Relaxed structures from a DFT study of the reaction H2O(g) + CH3* → OH* + CH4(g) (exchange with a surface group; the molecule's H atom bonds to the surface group's C atom, and the rest of the molecule stays on the surface) at a surface In atom on otherwise H-covered InN(0001)

They can include metastable forms and reference structures, such as a clean host or a free molecule. Learned potentials proposed many of the starting structures, and made any amorphous part.

A slab (B3CF9H22In48N48O), relaxed in r2SCAN+rVV10 with the first 45 atoms held:
132
Lattice="12.2549 0 0 -6.1275 10.6131 0 0 0 27.5" pbc="T T F"
F 3.507 1.156 6
F 9.5 2.459 6
F -0.753 3.46 6
F -2.62 4.693 6
F 3.373 5.997 6
F 5.375 6.998 6
F 3.507 8.231 6
F -2.754 9.535 6
F -0.753 10.536 6
B 4.085 0 6.457
B -2.042 3.538 6.457
B 4.085 7.075 6.457
H 10.213 0 6.987
H 1.021 1.769 6.987
H 7.149 1.769 6.987
H 4.085 3.538 6.987
H 1.021 5.307 6.987
H 7.149 5.307 6.987
H -2.043 7.075 6.987
H -5.106 8.844 6.987
H 1.021 8.844 6.987
N 4.085 0 7.997
N 10.213 0 7.997
N 1.021 1.769 7.997
N 7.149 1.769 7.997
N -2.042 3.538 7.997
N 4.085 3.538 7.997
N 1.021 5.307 7.997
N 7.149 5.307 7.997
N -2.043 7.075 7.997
N 4.085 7.075 7.997
N -5.106 8.844 7.997
N 1.021 8.844 7.997
In 2.042 0 8.685
In 8.17 0 8.685
In -1.021 1.769 8.685
In 5.106 1.769 8.685
In 2.042 3.538 8.685
In 8.17 3.538 8.685
In -1.021 5.307 8.685
In 5.106 5.307 8.685
In -4.085 7.075 8.685
In 2.042 7.075 8.685
In -1.021 8.844 8.685
In 5.106 8.844 8.685
N 2.035 -0.001 10.841
N 8.17 0 10.826
N -1.017 1.767 10.849
N 5.108 1.775 10.843
N 2.041 3.536 10.827
N 8.168 3.538 10.848
N -1.02 5.309 10.847
N 5.109 5.304 10.847
N -4.086 7.077 10.827
N 2.041 7.074 10.847
N -1.019 8.839 10.843
N 5.11 8.847 10.848
In 4.082 0 11.542
In 10.211 0 11.543
In 7.148 1.767 11.548
In 4.082 3.538 11.547
In 1.023 5.303 11.547
In 7.151 5.309 11.548
In -2.046 7.076 11.547
In 1.021 8.846 11.545
In 1.026 1.768 11.554
In -2.042 3.538 11.559
In 4.086 7.076 11.557
In -5.102 8.845 11.554
N 4.08 0.001 13.709
N 10.203 0 13.691
N 1.035 1.771 13.701
N 7.149 1.758 13.695
N -2.041 3.538 13.748
N 4.07 3.539 13.691
N 1.026 5.297 13.696
N 7.156 5.315 13.698
N -2.056 7.078 13.692
N 4.088 7.077 13.745
N -5.093 8.841 13.702
N 1.024 8.854 13.691
In 2.032 0 14.424
In -0.998 1.736 14.391
In 5.106 1.784 14.394
In 8.134 3.534 14.392
In -1.006 5.342 14.393
In 5.122 5.273 14.393
In 2.008 7.077 14.388
In -1.016 8.833 14.39
In 5.129 8.877 14.392
In 2.043 10.612 14.439
In 2.042 3.537 14.455
In -4.085 7.077 14.454
N 5.112 1.801 16.538
N -1.005 8.817 16.535
N -0.999 1.731 16.563
N 2.035 3.54 16.578
N 8.136 3.532 16.575
N -1.005 5.342 16.57
N 5.13 5.277 16.566
N 2.01 7.073 16.564
N 8.169 7.073 16.58
N 5.128 8.883 16.565
N -4.102 10.611 16.587
N 2.047 10.61 16.567
In -2.034 3.534 16.888
In 4.092 7.079 16.886
In 4.101 0.001 17.04
In 7.143 1.747 17.342
In 10.192 0.001 17.401
In 1.039 1.782 17.404
In 4.066 3.532 17.401
In 1.034 5.285 17.403
In 7.16 5.329 17.404
In -2.059 7.091 17.38
In -5.09 8.831 17.407
In 1.022 8.858 17.358
H 10.182 0.011 19.134
H 6.965 1.669 19.094
H 0.983 1.77 19.137
H 7.156 5.253 19.136
H 1.004 5.357 19.135
H -1.991 7.195 19.116
H 7.116 8.831 19.139
H 0.914 8.865 19.104
O 4.642 0.022 19.275
H 5.339 0.69 19.423
H -1.08 9.794 19.542
C 4.105 3.511 19.573
H 3.566 2.639 19.947
H 5.134 3.493 19.931
H 3.611 4.404 19.957

A slab (B3CF9H22In48N48O), relaxed in r2SCAN+rVV10 with the first 45 atoms held:
132
Lattice="12.2549 0 0 -6.1275 10.6131 0 0 0 27.5" pbc="T T F"
F 3.507 1.156 6
F 9.5 2.459 6
F -0.753 3.46 6
F -2.62 4.693 6
F 3.373 5.997 6
F 5.375 6.998 6
F 3.507 8.231 6
F -2.754 9.535 6
F -0.753 10.536 6
B 4.085 0 6.457
B -2.042 3.538 6.457
B 4.085 7.075 6.457
H 10.213 0 6.987
H 1.021 1.769 6.987
H 7.149 1.769 6.987
H 4.085 3.538 6.987
H 1.021 5.307 6.987
H 7.149 5.307 6.987
H -2.043 7.075 6.987
H -5.106 8.844 6.987
H 1.021 8.844 6.987
N 4.085 0 7.997
N 10.213 0 7.997
N 1.021 1.769 7.997
N 7.149 1.769 7.997
N -2.042 3.538 7.997
N 4.085 3.538 7.997
N 1.021 5.307 7.997
N 7.149 5.307 7.997
N -2.043 7.075 7.997
N 4.085 7.075 7.997
N -5.106 8.844 7.997
N 1.021 8.844 7.997
In 2.042 0 8.685
In 8.17 0 8.685
In -1.021 1.769 8.685
In 5.106 1.769 8.685
In 2.042 3.538 8.685
In 8.17 3.538 8.685
In -1.021 5.307 8.685
In 5.106 5.307 8.685
In -4.085 7.075 8.685
In 2.042 7.075 8.685
In -1.021 8.844 8.685
In 5.106 8.844 8.685
N 2.038 -0.001 10.844
N 8.169 -0.001 10.828
N -1.02 1.767 10.848
N 5.11 1.774 10.842
N 2.043 3.537 10.826
N 8.168 3.536 10.848
N -1.022 5.31 10.849
N 5.109 5.305 10.848
N -4.083 7.074 10.826
N 2.038 7.077 10.848
N -1.017 8.839 10.842
N 5.106 8.848 10.847
In 10.209 0.002 11.548
In 1.023 1.77 11.547
In 4.084 3.537 11.546
In 1.022 5.304 11.545
In 7.152 5.308 11.546
In -5.105 8.841 11.545
In -2.04 10.612 11.544
In 7.148 1.766 11.551
In -2.043 3.538 11.56
In -2.043 7.079 11.552
In 4.084 7.076 11.556
In 1.019 8.847 11.553
N 10.202 0.004 13.697
N 1.031 1.775 13.694
N 7.15 1.756 13.697
N -2.042 3.538 13.75
N 4.075 3.535 13.691
N 1.026 5.297 13.692
N 7.158 5.314 13.694
N -2.051 7.085 13.699
N 4.082 7.078 13.742
N 7.156 8.829 13.689
N 1.019 8.857 13.7
N -2.038 10.612 13.712
In -0.998 1.739 14.394
In 5.111 1.784 14.403
In 2.045 3.538 14.444
In 8.132 3.532 14.395
In -1.005 5.343 14.392
In 5.124 5.276 14.386
In 2.004 7.078 14.391
In -1.014 8.834 14.42
In 5.127 8.876 14.389
In -4.098 10.605 14.386
In 8.169 -0.001 14.453
In -4.083 7.074 14.453
N -4.115 10.597 16.531
N -0.998 1.74 16.577
N 5.116 1.8 16.554
N 2.041 3.54 16.57
N 8.132 3.532 16.572
N -1.001 5.345 16.563
N 5.129 5.281 16.555
N 2 7.074 16.565
N 8.171 7.07 16.578
N -1.009 8.824 16.58
N 5.122 8.88 16.562
N 2.047 10.612 16.579
In -2.041 3.545 16.888
In 4.083 7.077 16.88
In 4.078 0.006 17.031
In 1.048 1.77 17.341
In 7.145 1.745 17.38
In 4.071 3.54 17.391
In 1.031 5.286 17.398
In 7.158 5.328 17.4
In -2.062 7.084 17.408
In -5.091 8.829 17.382
In 1.024 8.863 17.403
In 4.061 10.61 17.406
H 10.251 0.023 19.138
H 1.219 1.625 19.091
H 7.042 1.733 19.12
H 1.02 5.292 19.133
H 7.117 5.262 19.132
H -2.029 7.043 19.139
H 1.028 8.835 19.137
H -5.1 8.901 19.116
O 3.761 0.323 19.279
H 2.859 0.667 19.432
C 4.097 3.635 19.569
H 4.362 0.958 19.693
H 4.106 4.68 19.883
H 3.204 3.17 19.988
H 5 3.168 19.965

A slab (B3F9H18In48N48O), relaxed in r2SCAN+rVV10 with the first 45 atoms held:
127
Lattice="12.2549 0 0 -6.1275 10.6131 0 0 0 27.5" pbc="T T F"
F 3.507 1.156 6
F 9.5 2.459 6
F -0.753 3.46 6
F -2.62 4.693 6
F 3.373 5.997 6
F 5.375 6.998 6
F 3.507 8.231 6
F -2.754 9.535 6
F -0.753 10.536 6
B 4.085 0 6.457
B -2.042 3.538 6.457
B 4.085 7.075 6.457
H 10.213 0 6.987
H 1.021 1.769 6.987
H 7.149 1.769 6.987
H 4.085 3.538 6.987
H 1.021 5.307 6.987
H 7.149 5.307 6.987
H -2.043 7.075 6.987
H -5.106 8.844 6.987
H 1.021 8.844 6.987
N 4.085 0 7.997
N 10.213 0 7.997
N 1.021 1.769 7.997
N 7.149 1.769 7.997
N -2.042 3.538 7.997
N 4.085 3.538 7.997
N 1.021 5.307 7.997
N 7.149 5.307 7.997
N -2.043 7.075 7.997
N 4.085 7.075 7.997
N -5.106 8.844 7.997
N 1.021 8.844 7.997
In 2.042 0 8.685
In 8.17 0 8.685
In -1.021 1.769 8.685
In 5.106 1.769 8.685
In 2.042 3.538 8.685
In 8.17 3.538 8.685
In -1.021 5.307 8.685
In 5.106 5.307 8.685
In -4.085 7.075 8.685
In 2.042 7.075 8.685
In -1.021 8.844 8.685
In 5.106 8.844 8.685
N 5.11 1.774 10.847
N 11.231 1.766 10.847
N 2.038 3.538 10.827
N 8.172 3.551 10.843
N -1.022 5.319 10.849
N 5.108 5.306 10.848
N -4.081 7.076 10.832
N -1.018 8.833 10.837
N 5.111 8.84 10.85
N -4.098 10.609 10.837
N 2.045 10.599 10.822
N 2.04 7.081 10.853
In 1.021 1.764 11.544
In 7.168 1.767 11.515
In 4.079 3.543 11.544
In 1.02 5.309 11.545
In -2.049 10.601 11.525
In 4.084 10.607 11.545
In -2.038 3.545 11.557
In 7.147 5.314 11.556
In -2.043 7.084 11.572
In 4.084 7.074 11.568
In -5.103 8.841 11.559
In 1.011 8.846 11.565
N 7.201 1.755 13.648
N 1.024 1.764 13.688
N 4.066 3.533 13.696
N -2.033 3.551 13.741
N 1.023 5.305 13.693
N 7.141 5.319 13.71
N -2.05 7.101 13.725
N -5.092 8.836 13.706
N 0.996 8.858 13.715
N -2.057 10.598 13.683
N 4.08 10.599 13.689
N 4.085 7.066 13.764
In 5.149 1.751 14.28
In 2.033 0.001 14.424
In 11.246 1.735 14.383
In 2.017 3.532 14.422
In 8.142 3.537 14.385
In 5.115 5.264 14.416
In -1.005 5.354 14.405
In 1.998 7.086 14.4
In 5.133 8.868 14.404
In 2.049 10.607 14.447
In -4.086 7.077 14.471
In -1.033 8.862 14.475
N 5.245 1.767 16.386
N 11.239 1.732 16.546
N 2.012 0.008 16.571
N 2.009 3.53 16.563
N 8.156 3.557 16.552
N 5.091 5.228 16.643
N -0.991 5.366 16.583
N 1.991 7.087 16.569
N 8.161 7.063 16.597
N -1.048 8.899 16.646
N 5.131 8.853 16.575
N 2.065 10.599 16.568
In -2.022 3.55 16.885
In 4.068 7.069 16.911
In 4.075 0.136 17.145
In 4.062 3.372 17.138
In 1.017 1.763 17.409
In 7.191 1.752 17.355
In 1.039 5.3 17.407
In 7.174 5.311 17.426
In -2.067 7.111 17.426
In -5.082 8.836 17.404
In 1.016 8.886 17.416
In 4.071 10.606 17.403
O 3.791 1.763 18.641
H 0.824 1.823 19.134
H 7.134 1.82 19.083
H 1.126 5.278 19.139
H 1.052 8.823 19.148
H -5.096 8.881 19.138
H 4.129 10.601 19.132
H 7.093 5.245 19.156
H -2.036 7.049 19.158
H 3.199 1.762 19.402
